Computed values

Calculations on silicon-site silver in zinc-blende Si0.5Ge0.5 (an ordered alloy, charge +1, spin 1, about Cs symmetry, nucleus: Si with 4 Ge at 2.40 Å, 10.05 Å from the atom with the most spin, mean of 2 alike) with PBEsol on HSE06 geometries (remark: the isotropic part lacks core polarization) yield a ²⁹Si Fermi contact term of -3.75 MHz and an anisotropic ²⁹Si hyperfine constant b (A∥ = a + 2b) of -1.17 MHz.

Calculations on gold on a lattice site complexed with antimony on a lattice site in Si (charge 0, spin 1, about C3v symmetry, nucleus: Si with 3 Si at 2.33 to 2.35 Å and 1 Sb at 2.53 Å, 4.17 Å from the atom with the most spin, mean of 3 alike) with HSE06 (remark: the ground state is unsure; the isotropic part lacks core polarization) yield a ²⁹Si Fermi contact term of -2.16 MHz and an anisotropic ²⁹Si hyperfine constant b (A∥ = a + 2b) of -1.19 MHz.

Calculations on carbon-site fluorine complexed with silicon on the carbon site in 4H-CSi in P63mc (4H polytype, charge 0, spin 1/2, on the quasi-cubic site of C and the quasi-cubic site of C, about C1 symmetry, nucleus: Si with 4 Si at 2.17 to 2.21 Å, part of the defect, 3.51 Å from the atom with the most spin) with DD-PBE0 on HSE06 geometries (remark: the isotropic part lacks core polarization) yield a ²⁹Si Fermi contact term of -12.6 MHz and an anisotropic ²⁹Si hyperfine constant b (A∥ = a + 2b) of -2.10 MHz.

With HSE06, we obtain for silicon-site germanium complexed with silicon-site magnesium in β-N4Si3 (charge -1, spin 1/2, about Cs symmetry, nucleus: Si with 4 N at 1.73 to 1.74 Å, 3.31 Å from the atom with the most spin, mean of 2 alike) (remark: the isotropic part lacks core polarization) a ²⁹Si Fermi contact term of 3.02 MHz and an anisotropic ²⁹Si hyperfine constant b (A∥ = a + 2b) of -0.57 MHz.